- film of X1-La2SiO5(10-1) on wurtz-stannite Cu2CdSiS4(010): r²SCAN+rVV10 separation work 0.44 J/m2, shortest distance across the interface 2.03 Å, interface dipole -0.56 eV
- film of hexagonal WN(10-10) on tetragonal Ba3TiS5(001): r²SCAN+rVV10 (remark: this method failed a lab check: work of separation) separation work 1.07 J/m2
- P63/mmc Ti3Al(0001) on I4/mmm In(101): r²SCAN+rVV10 separation work 2.45 J/m2, shortest distance across the interface 2.64 Å, ΔΦ (Ti3Al relative to In) 0.40 eV
- film of rhombohedral MgAl2Se4(0001) on orthorhombic AlInN2(110) [wurtzite (10-10)]: r²SCAN+rVV10 separation work 0.37 J/m2, shortest distance across the interface 3.23 Å, interface dipole -0.35 eV
- Sb(0001) coating on W2B(101) (CuAl2 type): r²SCAN+rVV10 ideal work of separation (W_sep) 2.45 J/m2, interfacial work of adhesion (bounded above by 2γ of the metal) 0.60 J/m2, equilibrium contact angle 0 deg, interfacial separation 1.72 Å
- P-3m1 Ba3MgNb2O9(10-12) on P63/mmc AgCoO2(10-10): r²SCAN+rVV10 separation work 1.32 J/m2, shortest distance across the interface 1.94 Å, interface dipole -0.80 eV
- CuAu(101) on TiC(001) (rock salt structure): r²SCAN+rVV10 ideal work of separation (W_sep) 2.09 J/m2, interfacial work of adhesion (bounded above by 2γ of the metal) 2.09 J/m2, equilibrium contact angle 61 deg, interfacial separation 2.38 Å
- Fm-3m Au(110) on F-43m SiGe(110): r²SCAN+rVV10 (remark: this method failed a lab check: work of separation) separation work 2.22 J/m2
- CoTe2 bilayer: r²SCAN+rVV10 (remark: this method failed a lab check: work of separation) interfacial work of separation 0.773 J/m2
- film of orthorhombic Ag3Sn(100) on trigonal HfTe2(0001): r²SCAN+rVV10 separation work 0.51 J/m2, shortest distance across the interface 3.03 Å, ΔΦ (Ag3Sn relative to HfTe2) -0.29 eV
- film of monoclinic As2Te3(201) on tetragonal InGaSb2(001) [zincblende (100)]: r²SCAN+rVV10 separation work 0.42 J/m2, shortest distance across the interface 2.71 Å, interface dipole 0.21 eV
- film of C49 ZrSi2(021) on α-MoB(001): r²SCAN+rVV10 separation work 3.14 J/m2, shortest distance across the interface 1.89 Å, ΔΦ (ZrSi2 relative to MoB) 0.27 eV